According to HLE16, CoSb2O6 (cobalt antimonate) in P-31m (remark: not the ground state; doubtful) has a hole effective mass m_h* harmonically averaged over directions of 6.219 m₀. At the r²SCAN+D3(BJ) level, Sc2S2BrI in Pmm2 shows a hole effective mass m_h* harmonically averaged over directions of 0.481 m₀. According to HISS, a sheet of Ga6Se5S in Cm (1 layer) (remark: doubtful) has a hole effective mass m_h* harmonically averaged over directions of 2.881 m₀. At the r²SCAN+rVV10 level, Ge2SeTe in Pmc21 shows a hole effective mass m_h* harmonically averaged over directions of 0.459 m₀. At the r²SCAN level, ordered Ga0.6Al0.4P0.8Sb0.1As0.1 in Pm shows a hole effective mass m_h* harmonically averaged over directions of 0.245 m₀ and a ΔE_mix vs. R3m Ga3Al2P4As and R3m Ga3Al2P4Sb of 1.099 meV per atom. At the mTASK level, CsPdO6I in P312 (remark: doubtful) shows a hole effective mass m_h* harmonically averaged over directions of 4.033 m₀. At the PBEsol level, BaMo2O6 in C2/m (remark: doubtful) shows a hole effective mass m_h* harmonically averaged over directions of 1.715 m₀. At the r²SCAN+D3(BJ) level, HfSnGe2O8 in Imm2 shows a hole effective mass m_h* harmonically averaged over directions of 1.580 m₀. At the HSE12s level, a two-dimensional (2D) nanosheet of Te2As2S in R-3m (2-layer slab) (remark: doubtful) shows a hole effective mass m_h* harmonically averaged over directions of 0.265 m₀. According to LDA, KRbSn2S3 in R-3m (remark: doubtful) has a hole effective mass m_h* harmonically averaged over directions of 0.268 m₀. At the r²SCAN+rVV10 level, CsNa2H2F in Immm shows a hole effective mass m_h* harmonically averaged over directions of 1.044 m₀. At the r²SCAN level, RhAsP in P21/c shows a hole effective mass m_h* harmonically averaged over directions of 0.258 m₀. At the mTASK level, ordered CdAs0.75P1.25 in P1 shows a hole effective mass m_h* harmonically averaged over directions of 0.603 m₀. According to HSE06, ordered Mg0.25Zn0.25Hg0.5Se0.25Te0.75 in Pmm2 has a hole effective mass m_h* harmonically averaged over directions of 0.193 m₀. At the PBEsol level, ordered CsYS1.5Te0.5 in P3m1 shows a hole effective mass m_h* harmonically averaged over directions of 0.439 m₀, a Hill shear modulus of 24.10 GPa, an E_Hill of 60.45 GPa, an elastic stiffness constant C11 of 71.28 GPa and an elastic stiffness constant C12 of 24.82 GPa. According to r²SCAN, Al3PAs2 in P63mc has a hole effective mass m_h* harmonically averaged over directions of 0.358 m₀.